r²SCAN+U gives CaMgCoF6 (P-31c) a dE_g/dP of -8.2 meV/GPa, a calculated hydrostatic deformation potential of the gap (dE_g/dlnV) of 0.66 eV, a calculated direct-gap volume deformation potential a$_V$ of 0.62 eV, a d ln μ/d ln V of the magnetic moment μ of -0.01 and a bulk modulus of 80.5 GPa.